Calculated properties

Task: estimate the PET-OMAD-S (machine-learned potential) result for In2B2P3Sb [Cmm2].
Answer: bulk modulus K 79 GPa

Task: estimate the MACE-MPA-0 (machine-learned potential) result for Pt5PdGe2Si [Amm2, orthorhombic].
Answer: G_Hill 36.87 GPa and Hill-averaged Young's modulus 104.1 GPa

Task: estimate the HSE06@PBE result for ordered Cd0.25Hg0.25Zn0.5S [Cm, monoclinic] (biaxially strained by -1% in the (100) plane).
Answer: computed E_gap 1.87 eV

Q: What does rev-vdW-DF2 give for PtPdSe4 [P21/c] (+1% biaxial strain in the (001) plane)?
A: The computed E_gap is 0.00 eV.

Q: What does PBEsol give for ordered Mg0.5Cd0.5Te [P3m1, trigonal]?
A: The G_Hill is 11.79 GPa, the Hill-averaged Young's modulus is 32.22 GPa, the C11 is 57.41 GPa, the C12 is 34.68 GPa and the C13 is 28.75 GPa.

Q: What does PBEsol give for ZrWMo4N6 [P3m1, trigonal] (under uniaxial strain of -3% in the [1-100] direction)?
A: The mean atomic volume is 10.0 Å3/atom.

Q: What does PET-OMat-S (machine-learned potential) give for La2RuAlO6 [P4/mmm, tetragonal]?
A: The bulk modulus K is 186 GPa.

Q: What does LDA give for LaAgPbSb [P4/nmm, tetragonal] (biaxially strained by +3% in the (110) plane)?
A: The mean atomic volume is 26.6 Å3/atom.

Task: estimate the PBE0@PBE result for ordered W0.75Mo0.25Se2 [Pmm2, orthorhombic] (biaxially strained by -1.5% in the (010) plane).
Answer: computed E_gap 2.08 eV

Q: What does PET-OMat-S (machine-learned potential) give for Ru2Ir2Co [R3m, rhombohedral] (under uniaxial strain of +3% in the [0001] direction)?
A: The mean atomic volume is 13.9 Å3/atom.

Q: What does PBEsol give for Hf3Ti4N7 [C2/m, monoclinic]?
A: The heat of formation is -1.88 eV atom⁻¹.

Q: What does r2SCAN give for ordered Cd0.25Zn0.75S0.5Se0.5 [R3m, rhombohedral] (biaxially strained by +2.4% in the (11-20) plane)?
A: The static k value is 9.8.

Q: What does PBE+D3(BJ) give for PrBiTe2Cl2 [P4mm, tetragonal] (+1% uniaxial deformation along [110], cell otherwise fixed)?
A: The total magnetic moment per atom is 0.33 μB/atom.

Task: estimate the rSCAN result for WTa3Si2Ge2 [Pm].
Answer: computed E_gap 0.00 eV

Task: estimate the PW91 result for ordered ZnSn0.5Si0.5O3 [R3, rhombohedral] (biaxially strained by +2.4% in the (0001) plane, cell otherwise fixed).
Answer: computed min. direct gap 2.224 eV

Q: What does LDA give for ordered Sc0.75Al0.25N [R-3m, rhombohedral]?
A: The heat of formation is -2.17 eV atom⁻¹.

Task: estimate the PBE result for GaAlN2 [Pmc21].
Answer: lattice parameter a 3.173 Å, b 5.487 Å, lattice constant c 5.142 Å, calculated density 4.626 g/cc and mean nearest-neighbor separation 1.918 Å

Q: What does PBEsol give for CoCu [Cmmm]?
A: The lattice parameter a is 2.601 Å, the b is 4.033 Å, the lattice constant c is 4.173 Å, the calculated density is 9.294 g/cc, the mean nearest-neighbor separation is 2.399 Å and the shortest Cu–neighbor distance in the first coordination shell is 2.399 Å.

Q: What does PBEsol give for Mn3Pt3Ni2 [P4mm, tetragonal] (remark: not the ground state)?
A: The calculated density is 13.66 g/cc, the mean nearest-neighbor separation is 2.564 Å, the lattice parameter a is 3.797 Å, the lattice constant c is 7.313 Å and the mean Pt-site bond distance (CN = 12) is 2.677 Å.

Task: estimate the GFN1-xTB (tight binding) result for InAl5PAs5 [Cm].
Answer: mean atomic volume 22.2 Å3/atom

Q: What does PBE give for cubic LaAlO3 (biaxially strained by +1% in the (001) plane, cell otherwise fixed)?
A: The electron effective mass is 0.56 m₀.

Q: What does r2SCAN give for a freestanding sheet of PtSe2?
A: The mean in-plane stiffness (2D Young's modulus) is 75.60 N/m.

Q: What does WC give for GeC [R-3m]?
A: The computed E_gap is 0.36 eV.

Task: estimate the PBE result for MnGeO4 [Cmmm, orthorhombic] (remark: not the ground state).
Answer: computed E_gap 0.00 eV